Task: estimate the RPBE on rescaled r2SCAN geometries result for Cl bound to the Pd vacancy in palladium silicide in P-62m, no. 189 (lowest in energy of the symmetry-distinct Pd sites) (remark: not checked against measurements).
Answer: log10 of the vacancy concentration per host atom required to trap 50% of the Cl at 100 °C -17.8, log10 of the vacancy concentration per host atom required to trap 50% of the Cl at 400 °C -10.4 and log10 of the vacancy concentration per host atom required to trap 50% of the Cl at 800 °C -6.9

Task: estimate the RPBE on rescaled r2SCAN geometries result for Cl bound to the Mo vacancy in molybdenum phosphide in P-6m2, no. 187 (remark: not checked against measurements).
Answer: log10 of the vacancy concentration per host atom required to trap 50% of the Cl at 100 °C -47.9, log10 of the vacancy concentration per host atom required to trap 50% of the Cl at 400 °C -27.0 and log10 of the vacancy concentration per host atom required to trap 50% of the Cl at 800 °C -17.4